{"compound": "rhombohedral Sb2Ga2PAs3", "space_group": "R3m", "method": "PBE", "formation energy [eV/atom]": -0.02}
{"compound": "AlB3N4", "space_group": "Imm2", "method": "LDA", "remark": "doubtful: it includes the strain energy of another functional's geometry", "formation energy [eV/atom]": -1.28}
{"compound": "rhombohedral Sn2GeSi", "space_group": "R3m", "method": "PET-MAD-S 1.6 (machine-learned potential)", "formation energy [eV/atom]": 0.19}
{"compound": "tetragonal intermetallic ZrPdAuIn", "space_group": "P4mm", "method": "PET-OMat-S (machine-learned potential)", "formation energy [eV/atom]": -0.52}
{"compound": "Sn3BiSb5Te12", "system": "free-standing 2D crystal", "method": "PET-OMat-S (machine-learned potential)", "formation energy [eV/atom]": -0.19}
{"compound": "cubic intermetallic Ru2Cu", "space_group": "Fm-3m", "method": "PBE", "formation energy [eV/atom]": 1.10}
{"compound": "Pd2GeSi", "space_group": "Pmm2", "method": "WC", "remark": "doubtful: it includes the strain energy of another functional's geometry", "formation energy [eV/atom]": -0.32}
{"compound": "rhombohedral TaNbMoP3 (tantalum niobium molybdenum phosphide)", "space_group": "R3", "method": "r2SCAN", "remark": "doubtful: it includes the strain energy of another functional's geometry", "formation energy [eV/atom]": -0.92}
{"compound": "trigonal ZrMoN2 (zirconium molybdenum nitride)", "space_group": "P3m1", "method": "PBE", "remark": "doubtful: it includes the strain energy of another functional's geometry", "formation energy [eV/atom]": -0.82}
{"compound": "trigonal Sn2SSe3", "space_group": "P-3m1", "system": "P-3m1-type order, 12% pairs of dissimilar atoms", "method": "PBE+D3", "remark": "doubtful: it includes the strain energy of another functional's geometry", "formation energy [eV/atom]": -0.34}
{"compound": "In4AlSb5", "space_group": "I-4", "method": "r2SCAN", "remark": "doubtful: it includes the strain energy of another functional's geometry", "formation energy [eV/atom]": -0.25}
{"compound": "B2NP", "space_group": "P3m1", "method": "PBE", "formation energy [eV/atom]": -0.25}
{"compound": "rhombohedral Hf5AlSiC3", "space_group": "R3m", "method": "SevenNet-0 (machine-learned potential)", "formation energy [eV/atom]": -0.84}
{"compound": "SnGeS2Se2", "system": "free-standing 2D crystal", "method": "r2SCAN", "formation energy [eV/atom]": -0.28}
{"compound": "trigonal HfZrTi4N6 (hafnium zirconium titanium nitride)", "space_group": "P3m1", "method": "RPBE", "remark": "doubtful: it includes the strain energy of another functional's geometry", "formation energy [eV/atom]": -1.73}
{"compound": "hexagonal CsLaTi2Se6 (cesium lanthanum titanium selenide)", "space_group": "P-6m2", "method": "PBE", "remark": "doubtful: it includes the strain energy of another functional's geometry", "formation energy [eV/atom]": -1.32}
{"compound": "monoclinic Sb2SiWO8", "space_group": "Pm", "method": "PBE", "remark": "doubtful: it includes the strain energy of another functional's geometry", "formation energy [eV/atom]": -1.80}
{"compound": "Co3Cd3Al7", "space_group": "P63/mmc", "method": "PBE", "formation energy [eV/atom]": -0.13}
{"compound": "trigonal Hg6S2Se3Te", "space_group": "P3m1", "method": "r2SCAN+SOC", "remark": "doubtful: it includes the strain energy of another functional's geometry", "formation energy [eV/atom]": -0.24}
{"compound": "hexagonal intermetallic CaCrZn6Al3", "space_group": "P6_3/mmc", "method": "PBE", "formation energy [eV/atom]": -0.05}
{"compound": "cubic Ag2SeBr6", "space_group": "Fm-3m", "method": "r2SCAN", "formation energy [eV/atom]": -0.16}
{"compound": "monoclinic BaPr2Mn3O9 (barium praseodymium manganese oxide)", "space_group": "C2/m", "method": "PBE+U", "formation energy [eV/atom]": -2.78}
{"compound": "tetragonal intermetallic WIrCoAl", "space_group": "P4mm", "method": "SevenNet-0 (machine-learned potential)", "remark": "doubtful: it relaxed to a cell whose proportions differ from the given one's by over 8%", "formation energy [eV/atom]": -0.39}
{"compound": "tetragonal SnGe3 (tin germanide)", "space_group": "I-42d", "method": "WC", "remark": "doubtful: it includes the strain energy of another functional's geometry", "formation energy [eV/atom]": 0.03}
{"compound": "tetragonal Pb2SnGeF8", "space_group": "P4mm", "method": "PET-MAD-S 1.6 (machine-learned potential)", "remark": "doubtful: it includes the strain energy of another functional's geometry", "formation energy [eV/atom]": -2.44}
{"compound": "orthorhombic ZrNbN2 (zirconium niobium nitride)", "space_group": "Imma", "method": "MACE-MPA-0 (machine-learned potential)", "formation energy [eV/atom]": -1.34}
{"compound": "hexagonal Co6B2Sn5", "space_group": "P-62m", "method": "PBE", "formation energy [eV/atom]": -0.15}
{"compound": "PbCdTe2", "space_group": "R3m", "method": "revPBE", "formation energy [eV/atom]": -0.38}
{"compound": "tetragonal SnCd2Te3 (tin cadmium telluride)", "space_group": "I4/mmm", "method": "PET-OMAD-S (machine-learned potential)", "formation energy [eV/atom]": -0.28}
{"compound": "trigonal YGa5N6 (yttrium gallium nitride)", "space_group": "P3m1", "method": "r2SCAN", "formation energy [eV/atom]": -0.69}
{"compound": "CSi9", "space_group": "R3m", "method": "PBE", "formation energy [eV/atom]": 0.19}
{"compound": "trigonal Sc3C2Br", "space_group": "P-3m1", "method": "SevenNet-0 (machine-learned potential)", "formation energy [eV/atom]": -1.01}